Calculated properties

r2SCAN predicts that ZrV2Se4 (C2/m) has an area-weighted mean surface energy from the Wulff construction of 0.506 J/m2, a percentage of total facet area from the dominant form in the equilibrium morphology of 58 %, an equilibrium crystal shape (ECS) flatness of 2.53, an equilibrium crystal shape (ECS) elongation of 1.09, a degree of sphericity of the equilibrium crystal habit of 0.76 and a 5 nm particle formation energy of -1.131 eV per atom.
r2SCAN gives Ti2CdN (P63/mmc) a volumetric mass density of 6.47 g cm⁻³, a ΔE vs. competing phases of -16 meV atom⁻¹, a cohesive energy per atom of 4.92 eV per atom and a Fermi-level density of states of 0.48 per eV per atom.
r2SCAN predicts that GaSiTa₄ (201) (P4/mcc) has a surface energy of 2.77 J/m2.
the study of a defect (r²SCAN, against HSE06's band edges, with one trapped carrier's self-interaction removed) predicts that a Gaᵢ center in O₉Sr₃W₂ (C2/c) has a defect formation enthalpy at mid-gap EF under the growth conditions most favourable to the defect of -1.06 eV and a midgap interstitial formation energy E_form relative to the elemental phase of -1.11 eV.
DD-r²SCANH with spin-orbit coupling gives CaGeO₅Ti (C2/c) a difference between the lowest direct and fundamental band gaps (E_dir − Eg) in DD-r2SCANH of 0.04 eV.
r2SCAN predicts that HfRh₆Y₅ (Immm) has a modulus of rigidity of 33 GPa and a Young's modulus (Y) of 92 GPa.
r2SCAN gives GaMnZn₂ (P4/mmm) (remark: the magnetic order is undecided) a maximum local moment m_max of 3.42 μ_B, a μ_0M_s of 0.65 T, a spin polarization ratio at the Fermi energy (absolute value) of 14 % and an E(lowest non-FM order) − E(FM) of 3 meV per magnetic atom.
PBEsol gives CdGa₁₆Pb₇Se₁₆Te₁₆ (C2) a volumetric mass density of 6.24 g cm⁻³ and a ΔE vs. competing phases of 30 meV atom⁻¹.
r²SCAN+rVV10 predicts that CSc₅ (R3̄m) has a modulus of rigidity of 38 GPa and a Young's modulus (Y) of 97 GPa.
DD-RSH-CAM with spin-orbit coupling gives AlNO₂Zn₂ (Cmc2₁) a computed band-gap energy of 4.45 eV.
r2SCAN predicts that Ga₂Nd₂Sb (R3̄m) has a volumetric mass density of 6.90 g cm⁻³, a ΔE vs. competing phases of 45 meV atom⁻¹ and a Fermi-level density of states of 0.40 per eV per atom.
PBEsol predicts that the (20-1) surface of Y8As4S3 (C2/m) has a surface energy of 0.77 J/m2.
r2SCAN predicts that the (301) surface of Hf2AlSi2 (P4/mbm) has a surface energy of 1.45 J/m2.
G0W0 with the Wannier-Mott model (from r²SCAN) predicts that Ca4Bi2O (I4/mmm) (remark: estimated for the indirect exciton, with the direct one at 2.19 eV, and with the binding by the Wannier-Mott model) has a computed optical energy gap from BSE on top of G0W0 of 1.95 eV.
r2SCAN predicts that RuTi₅ (P4/mmm) has a bulk modulus K of 132 GPa.
a hydrogen-like model (on r²SCAN+rVV10's band mass) predicts that a Cd_In center in CuAu-ordered GaInSb₂ (P4̄m2) (remark: a hydrogen-like estimate) has an acceptor ionization energy of 0.02 eV and a deepest defect level measured from the nearest band edge of 0.02 eV.